Calculated properties

ThIn3 (Pm-3m) was studied in DFT-r2SCAN, where its crystal density equals 9.08 g/cm3, its energy relative to competing phases equals -116 meV/atom, its cohesive energy equals 3.74 eV per atom and its N(EF) equals 0.57 per eV per atom. In the lab, ThIn3 (Pm-3m) shows a density of 9.25 g/cm³ (L12, 298 K, X-ray powder diffraction).
Within DFT-r2SCAN, TaRu4Al3 (P4/mmm, tetragonal) is found to have a crystal density of 9.96 g/cm3, an energy relative to competing phases of -6 meV/atom, a cohesive energy of 6.27 eV per atom and a N(EF) of 0.49 per eV per atom.
δ-TaN (Fm-3m, cubic) was studied in DFT-r2SCAN, where its crystal density equals 15.24 g/cm3, its energy relative to competing phases equals 397 meV/atom, its cohesive energy equals 7.33 eV per atom and its N(EF) equals 0.37 per eV per atom. Experiment gives TaN (Fm-3m) a density of 15.6 g/cm³ (δ, fcc). Experiment gives TaN (hexagonal, P-62m) a cohesive energy of 7.8 eV per atom (atomization enthalpy at 298 K, thermochemical cycle).
Lu2Zr4Ga3N3 (Cmcm, orthorhombic) was studied in DFT-r2SCAN, where its crystal density equals 8.03 g/cm3, its energy relative to competing phases equals 106 meV/atom, its cohesive energy equals 5.81 eV per atom and its N(EF) equals 0.29 per eV per atom.